{"formula": "rhombohedral TiFeBiSrO6", "sg": "R3, No. 146", "xc": "TM", "remark": "not the ground state; doubtful", "computed width of the largest electronic gap close to E_F [eV]": 0.510}
{"formula": "CePdP", "sg": "P63/mmc", "case": "(11-20) surface, 4.1 Å film", "xc": "PBEsol", "density of states N(E) averaged over approximately E_F ± 0.2 eV [states/eV per atom]": 2.833, "spin polarisation of the electronic states near the Fermi level [%]": 90.13, "largest local spin magnetic moment μ_spin [μ_B]": 0.786}